Q: What does DFT (r2SCAN) give for Fe3Ta (space group I-42d)?
A: The density is 11.02 g cm⁻³, the energy above the convex hull of competing phases is 2 meV/atom, the cohesive energy (E_coh) is 5.55 eV atom⁻¹ and the density of states at the Fermi level is 0.69 per eV per atom.

Q: What does DFT (r2SCAN) give for HfMn4P2 (space group P4_2/mnm)?
A: The density is 8.48 g cm⁻³, the energy above the convex hull of competing phases is 59 meV/atom, the cohesive energy (E_coh) is 4.36 eV atom⁻¹ and the density of states at the Fermi level is 0.73 per eV per atom.

Task: estimate the r2SCAN+rVV10 result for Hg2OS (space group P3).
Answer: density 8.20 g cm⁻³ and cohesive energy (E_coh) 2.28 eV atom⁻¹

Q: What does r2SCAN+U give for CrO6Pt2Ti (space group C2/m)?
A: The density is 9.02 g cm⁻³, the energy above the convex hull of competing phases is 38 meV/atom and the density of states at the Fermi level is 0.12 per eV per atom.

Q: What does DFT (r2SCAN) give for AsBaRb (space group F-43m)?
A: The density is 3.93 g cm⁻³, the energy above the convex hull of competing phases is 84 meV/atom and the cohesive energy (E_coh) is 2.78 eV atom⁻¹.

Task: estimate the DFT (r2SCAN) result for C10Ca3Co9RuY7 (space group P2).
Answer: density 5.29 g cm⁻³, energy above the convex hull of competing phases 81 meV/atom, cohesive energy (E_coh) 5.57 eV atom⁻¹ and density of states at the Fermi level 0.48 per eV per atom

Q: What does DFT (r2SCAN) give for Ag4BaHf (space group P6/mmm)?
A: The density is 8.48 g cm⁻³, the energy above the convex hull of competing phases is 182 meV/atom, the cohesive energy (E_coh) is 3.32 eV atom⁻¹ and the density of states at the Fermi level is 0.96 per eV per atom.

Q: What does r2SCAN+U give for Mn2MoO6 (space group P4_2/mnm)?
A: The density is 5.20 g cm⁻³.

Task: estimate the DFT (r2SCAN) result for MoNb5Sb2 (space group P-4m2).
Answer: density 9.26 g cm⁻³, energy above the convex hull of competing phases -3 meV/atom, cohesive energy (E_coh) 5.68 eV atom⁻¹ and density of states at the Fermi level 0.38 per eV per atom

Task: estimate the r2SCAN+U result for CoGa2O5 (space group Pnnm).
Answer: density 4.62 g cm⁻³ and energy above the convex hull of competing phases 168 meV/atom

Task: estimate the DFT (r2SCAN) result for InB (space group P-1).
Answer: density 5.77 g cm⁻³ and cohesive energy (E_coh) 4.25 eV atom⁻¹

Q: What does DFT (r2SCAN) give for Nb7O24Sr9 (space group R-3)?
A: The density is 5.62 g cm⁻³, the energy above the convex hull of competing phases is 24 meV/atom, the cohesive energy (E_coh) is 6.34 eV atom⁻¹ and the density of states at the Fermi level is 0.11 per eV per atom.

Task: estimate the DFT (r2SCAN) result for Mo3BN5 (space group P63/mmc).
Answer: density 6.45 g cm⁻³, energy above the convex hull of competing phases 412 meV/atom, cohesive energy (E_coh) 5.56 eV atom⁻¹ and density of states at the Fermi level 0.39 per eV per atom

Q: What does r2SCAN+rVV10 give for Sb2Sn2Zn (space group C2)?
A: The density is 5.71 g cm⁻³, the energy above the convex hull of competing phases is 5 meV/atom, the cohesive energy (E_coh) is 2.90 eV atom⁻¹ and the density of states at the Fermi level is 0.01 per eV per atom.

Task: estimate the r2SCAN+rVV10 result for NiSbSi2 (space group P3m1).
Answer: density 5.54 g cm⁻³, energy above the convex hull of competing phases 46 meV/atom, cohesive energy (E_coh) 4.56 eV atom⁻¹ and density of states at the Fermi level 0.25 per eV per atom

Q: What does r2SCAN+rVV10 give for CO6SnZn2 (space group P2/m)?
A: The density is 5.41 g cm⁻³, the energy above the convex hull of competing phases is 74 meV/atom and the cohesive energy (E_coh) is 4.82 eV atom⁻¹.